Simulation summary

r2SCAN+rVV10 gives a short-circuited TiN(111)/Hf₀.₅Zr₀.₅O₂(001)/TiN(111) capacitor with a polar Pca2_1 film and Ti-terminated electrodes (8 cation planes thick, ordered alloy, rock-salt TiN strained to fit the film, abrupt single-domain model, polarization counted from cubic fluorite, polarized from bottom to top, with one added O atom between cation planes 4 and 5 from the bottom, one per 79 Å², neutral cell) (remark: not checked against measurements; the added atom left the layer that it was put in; the film became distorted at an interface) a relaxed separation between the added O and the closest Zr of 2.12 Å, a distance from the added O to the nearest O (after relaxation) of 2.35 Å and a relaxed separation between the added O and the closest Hf of 2.08 Å.